DFT results

Within r2SCAN meta-GGA, La3CdAlS7 (P63) is found to have a rms displacement along one axis at 0 K (La) of 0.038 Å, a rms displacement along one axis at 0 K (Cd) of 0.042 Å, a rms displacement along one axis at 0 K (Al) of 0.051 Å and a rms displacement along one axis at 0 K (S) of 0.053 Å.
HfS3 (P21/m) was studied in r²SCAN+rVV10, where its rms displacement along one axis at 0 K (Hf) equals 0.031 Å and its rms displacement along one axis at 0 K (S) equals 0.051 Å.